First-principles data

[r²SCAN ΔSCF on r²SCAN+rVV10 geometries] Mo(110) with half a monolayer of O adsorbed at three-fold hollows in a (2×1) pattern, C atom (bonded to 2 H and 2 C; 1.9 Å above the adsorbate-free surface's top heavy atom) of intact adsorbed 3-hexyne, coverage 0.89 × 10¹⁴ cm⁻² (remark: its lab check passed, but had no case like this; a bond of the surface opens): carbon 1s electron binding energy below the Fermi level after calibration against a single experimental peak = 284.34 eV
[r²SCAN ΔSCF on r²SCAN+rVV10 geometries] bare bixbyite In2O3(111), C atom (in C5H7O2; bonded to 3 H and C; one of 2 alike) of reacted acetylacetone (enol) (split into C5H7O2 (on In) and H (on O)), coverage 0.56 per nm² (remark: other products may be lower): C 1s XPS binding energy referred to the vacuum level of the surface before adsorption and calibrated to a single measured peak = 290.27 eV
[PBEsol ΔSCF on r²SCAN+rVV10 geometries] bare Ru(0001), C atom (bonded to 3 H and C; one of 4 alike) of intact adsorbed Hf(NEtMe)4, coverage 0.63 per nm² (remark: its lab check passed, but had no case like this): carbon 1s electron binding energy below the Fermi level after calibration against a single experimental peak = 284.61 eV
[RPBE ΔSCF on r²SCAN+rVV10 geometries] bare, unpassivated (110) RuAl, C atom (in C4F3; bonded to 2 C, and to Ru of the surface) of reacted hexafluorobutadiene (split into 3 × F (on Al and Ru) and C4F3 (on Al and Ru)), coverage 1.00 × 10¹⁴ cm⁻² (remark: its lab check passed, but had no case like this; other products may be lower): carbon 1s electron binding energy below the Fermi level after calibration against a single experimental peak = 284.27 eV
[PBEsol ΔSCF on r²SCAN+rVV10 geometries] amorphous Si3N4 with 4.3 NH2 and 4.3 NH per nm², C atom (bonded to 3 H and Al; one of 3 alike) of intact adsorbed AlMe3, coverage 0.86 per nm² (remark: its lab check passed, but had no case like this; one small patch, and a learned potential made the glass; the surface is metastable, as it has a lower form): C 1s XPS binding energy referred to the vacuum level of the surface before adsorption and calibrated to a single measured peak = 287.07 eV
[HSE06 ΔSCF on r²SCAN+rVV10 geometries] (101)-oriented α-cristobalite SiO2 with a single-silanol surface concentration of 4.9 × 10¹⁴ cm⁻², C atom (in C6H17N3Sn; bonded to 2 H and N) of the adsorbed product of the step O-Sn(NMe2)3* + H → O-Sn(NMe2)2(NMeCH2)* + H2 (earlier: Sn(NMe2)4 binds at O-H and loses NMe2 as HNMe2), coverage 0.61 × 10¹⁴ cm⁻² (remark: its lab check passed, but had no case like this; the product may have lower forms; about the mean of a spin-split line): C 1s XPS binding energy referred to the vacuum level of the surface before adsorption and calibrated to a single measured peak = 290.46 eV
[PBEsol ΔSCF on r²SCAN+rVV10 geometries] clean α-Al2O3(0001), C atom (in C4H12NSi; bonded to 2 H, N and C; one of 2 alike) of reacted SiH3(NEt2) (split into C4H12NSi (on Al and O) and H (on Al)), coverage 0.73 × 10¹⁴ cm⁻² (remark: its lab check passed, but had no case like this; other products may be lower): C 1s XPS binding energy referred to the vacuum level of the surface before adsorption and calibrated to a single measured peak = 291.04 eV
[PBEsol ΔSCF on r²SCAN+rVV10 geometries] gaseous ethylbenzene (PhEt), C atom (bonded to H and 2 C; the 3rd highest in binding energy of 3 such; one of 2 alike), isolated molecule: C 1s CEBE (vs. vacuum, calibrated to one measured line) = 290.08 eV, C 1s binding energy shift relative to C bonded to 4 H in gas-phase CH4 = -0.76 eV